We ran B2GP-PLYP-D3(BJ)//ωB97X-D3(BJ) on the gas-phase dissociative ionization e⁻ + Si(NsBu2) → Si + NsBu2⁺ (rearranged) + 2 e⁻ (remark: not checked against measurements) and found that its minimum energy thermochemically required for the reaction at 0 K is 8.30 eV.
We ran PBEsol on the band of the umbrella of CH3 bonded to Si (9 modes per cell) on Si(111)–CH3 at 100% coverage of the Si atop sites (1.2 nm² cell) and found that its intensity-weighted band centre (harmonic) is 1206 cm^-1.
We ran harmonic transition-state theory on r²SCAN+rVV10//rev-vdW-DF2 on the reaction Ru(C6H6)(chd)* → Ru(chd)* + C6H6* on Ru(0001) precovered with 7.5 O per nm² (1.59 nm² cell, chd: 1,3-cyclohexadiene) (remark: the same calculation in rev-vdW-DF2 missed its lab check on clean surfaces' barriers; any barrier to entering the layer is left out; DFT didn't follow the whole path; the saddle is mainly another motion than the bond's breaking; may be too fast, as any rise to the separated fragments isn't counted) and found that its log10 of the reactive sticking coefficient at 300 °C, neglecting site blocking by the layer is -0.7.
When an interstitial H2O (molecular or as 2 OH) in low-density amorphous InGaZnO4 (ρ = 4.75 g/cm³) (at a site beside a void where it rests at charge 0 as two hydroxyls, with O bonded to Ga at 1.89 Å, Ga at 2.19 Å, and O bonded to Zn at 1.88 Å, In at 2.20 Å, Fermi level at the conduction band minimum, against water vapour) is calculated with r2SCAN (remark: a learned potential made the glass; not checked against measurements, and a related check on crystals missed; without dispersion; one site in one model; includes a lasting rearrangement of the glass), the formation energy at charge 0 is -1.48 eV.
When antiparallel bilayer HfSe2 with AbC AcB stacking (under a vertical pressure of 8 GPa, sites lettered from the bottom, anions in capitals) is calculated with HSE06-D3(BJ) on r²SCAN+rVV10 geometries (remark: not checked against measurements), the electrostatic potential jump from the vacuum below to the vacuum above is 68.7 mV.
When gaseous CBr (name: bromomethylidyne radical) is calculated with r²SCAN-D4//ωB97X-D3(BJ) (remark: not checked against measurements), the IP_vert is 9.09 eV, the vertical electron affinity (VEA) is 1.30 eV, the EA_adiab is 1.62 eV and the VDE of the anion is 1.94 eV.
When the breakup of free Ir(CO)2⁺ into the CO⁺ fragment ion and its neutral partner Ir(CO) is calculated with ωB97M-V//ωB97X-D3(BJ) (remark: not checked against measurements; a ground state's spin is unsure; the ion may have a lower form), the energy of dissociation at 0 K is 7.70 eV.
When single Pb atom on freestanding pristine monolayer 1T-HfSe2 (where it lands, in a periodic sheet of 48 atoms) is calculated with r²SCAN+rVV10 (remark: the spin state depends on the k-mesh), the ε_HOMO relative to E_vac on the atom's side is -4.43 eV and the LUMO energy referenced to vacuum at the atom-bearing face is -4.36 eV.